formula; symmetry; theory; heat of formation [eV per atom]; expt.
K2BiWO4(PO4); Ibca; r2SCAN; -2.26; -
MnI₂·2H₂O; C2/m; r²SCAN+U+rVV10; -1.01; MnI2(H2O)2 (phase not stated): formation enthalpy = -201.4 kcal/mol, or -0.9704 eV/atom (298 K)
AlAgNaF₆; P4₂nm; r2SCAN; -2.80; -
Fe₉Nb₂Sc; R3̄m; r2SCAN; -0.03; -
Pd₂Ni₂TiZrHfAs₄; Pm; r2SCAN; -0.81; -
ZnRh₄Sc₅; P4/mmm; r2SCAN; -0.94; -
GaCuPtHf; F4̄3m; r2SCAN; -0.67; -
C₆H₁₆Cl₆N₄O₄Re; P1̄; r²SCAN+rVV10; -0.63; -
C₂H₁₀F₁₀N₂Np₂; C2/c; r²SCAN+rVV10; -2.00; -
AuPtPdCo; P4mm; r2SCAN; -0.05; -
Y2Fe2Sn2C; C2/m; r2SCAN; -0.42; -
Tl₃PO₃S; P6₃; r²SCAN+rVV10; -1.37; -
Rb2Sn2(NH3); P21/c; r²SCAN+rVV10; -0.39; -
V₅C₂; C2/c; r2SCAN; -0.45; -
Sn₂ThO₆; C2/m; r2SCAN; -2.56; -
C₁₂H₁₁ClO₄S; P1̄; r²SCAN+rVV10; -0.26; -